We ran DFT-r2SCAN on orthorhombic Ba4P2O (Cmce) (+1% biaxial strain in the (001) plane) and found that its calculated bandgap is 1.25 eV.
When rhombohedral CaPtAuIn (R3m) is calculated with SevenNet-l3i5 (machine-learned potential), the bulk elastic modulus is 67 GPa.
When hexagonal AuLiIn2O4 (P-6m2) (at 4 GPa) is calculated with PET-OMat-S (machine-learned potential) (remark: without LO-TO splitting), the highest-frequency Γ mode without LO–TO splitting is 905 1/cm.
When orthorhombic yttrium oxyorthogermanate (Cmc21) is calculated with DFT-PBEsol, the bulk elastic modulus is 91 GPa.
When orthorhombic Cu2GeSSe2 (Cmc21) (+2.4% biaxial strain in the (010) plane) is calculated with DFT-r2SCAN, the min. optical phonon freq. at Γ (imag. as negative) is 56.06 1/cm.
When trigonal HfV3Si2C2 (P3m1) is calculated with DFT-PBEsol, the volume per atom is 12.0 Å³ per atom.
When hexagonal molybdenum triselenide (P6322) is calculated with DFT-HSE06 (remark: doubtful: the cell's symmetry or starting geometry may have kept it from a lower structure), the density of electronic states g(E) within roughly 0.2 eV on either side of the Fermi level is 0.451 states/eV per atom.
We ran DFT-r2SCAN on rhombohedral Zn3In2Te2 (R-3m) (on the lattice of Ni3In2Te2) and found that its average nearest-neighbour interatomic distance is 2.789 Å and its average of the 10 shortest interatomic distances from the Zn site is 2.803 Å.